{"formula": "ordered Ta0.5Nb0.5W", "sg": "C2/m", "case": "at the lattice parameters of TaW2Mo", "xc": "HISS", "calculated energy band gap [eV]": 0.00}
{"formula": "Ba2OsBiO6", "sg": "R-3", "case": "+0.75% uniaxial strain along [1-100]", "xc": "HSE06 hybrid DFT", "remark": "not the ground state", "calculated energy band gap [eV]": 2.12}
{"formula": "Mg5S3SeTe", "sg": "Imm2", "case": "at 0.5 GPa", "xc": "DFT (PBEsol)", "calculated energy band gap [eV]": 1.63}
{"formula": "chalcopyrite ZnGeAs2", "sg": "I-42d", "xc": "vdW-DF3-opt2", "calculated energy band gap [eV]": 0.00, "experiment": "band gap 1.15 eV (chalcopyrite, at Γ)"}
{"formula": "ordered InP0.25As0.25Sb0.5", "sg": "I-4", "xc": "DFT (PBEsol)", "calculated energy band gap [eV]": 0.00}
{"formula": "BaPt2Cu4", "sg": "I4/mmm", "xc": "SCAN", "calculated energy band gap [eV]": 0.00}
{"formula": "LaYPd2", "sg": "Amm2", "xc": "WC", "calculated energy band gap [eV]": 0.00}
{"formula": "In2GaN2As", "sg": "P3m1", "case": "+4.5% [1-100]/[11-20] shear strain", "xc": "HSE06 hybrid DFT", "calculated energy band gap [eV]": 0.00}
{"formula": "Pb2SnSTe2", "sg": "Imm2", "xc": "PBE0", "calculated energy band gap [eV]": 1.13}
{"formula": "Te2Se", "sg": "R3m", "case": "+2.4% (0001) biaxial strain, out-of-plane dimension fixed", "xc": "evGW@r²SCAN", "calculated energy band gap [eV]": 0.53}
{"formula": "ordered IrPTe0.75S0.25", "sg": "R3", "case": "(0001) biaxial strain, ε = +1.5%", "xc": "HISS", "calculated energy band gap [eV]": 2.13}
{"formula": "Sn2SiGeSe6", "sg": "P21", "xc": "evGW0@PBEsol", "calculated energy band gap [eV]": 1.70}
{"formula": "TiNi2Cu", "sg": "I-4m2", "xc": "r²SCAN+rVV10", "calculated energy band gap [eV]": 0.00}
{"formula": "TaWMo2S8", "sg": "P3m1", "case": "+1.5% (0001) biaxial strain, out-of-plane dimension fixed", "xc": "HSE06+D3(BJ)", "calculated energy band gap [eV]": 0.00}
{"formula": "InAl4N2As3", "sg": "R3m", "case": "on the lattice of InAl4N2P3", "xc": "HSEsol", "calculated energy band gap [eV]": 0.00}
{"formula": "Ti5WSb2", "sg": "P-4m2", "xc": "WC", "calculated energy band gap [eV]": 0.00}
{"formula": "ordered Rb0.75K0.25I", "sg": "Cmmm", "xc": "HSE06 hybrid DFT", "calculated energy band gap [eV]": 4.80}
{"formula": "MgSrZn2O4", "sg": "I-42m", "xc": "HSE06 hybrid DFT", "calculated energy band gap [eV]": 3.05}
{"formula": "Zn3Si", "sg": "P6_3/mmc", "xc": "r2SCAN meta-GGA", "calculated energy band gap [eV]": 0.00}
{"formula": "omega-tantalum", "sg": "P6/mmm", "xc": "DFT (PBEsol)", "calculated energy band gap [eV]": 0.00, "experiment": "Ta (phase not stated): band gap 0 eV (a metal, no gap)"}
{"formula": "NbMnCoGa", "sg": "F-43m", "xc": "HSE06 hybrid DFT", "remark": "doubtful", "calculated energy band gap [eV]": 1.16}
{"formula": "Rb3Al2GaBi3H3", "sg": "R3", "xc": "GW (G₀W₀@r²SCAN)", "calculated energy band gap [eV]": 1.05}
{"formula": "In7N3Sb4", "sg": "R3", "xc": "v2-sregTM", "calculated energy band gap [eV]": 0.00}
{"formula": "RbGaTe2", "sg": "I4/mcm", "xc": "r²SCANh", "calculated energy band gap [eV]": 1.71}